{"compound": "HfZrO4", "space_group": "P-1", "system": "B on Hf's site, an ordered alloy", "method": "DFT (r2SCAN)", "nearest-neighbour distance dNN of B (neighbour: O), charge +3 [Å]": 1.40, "distance of the B atom from the lattice site, charge +3 [Å]": 1.25, "nearest-neighbour distance dNN of B (neighbour: O), charge 0 [Å]": 1.37, "distance of the B atom from the lattice site, charge 0 [Å]": 1.29}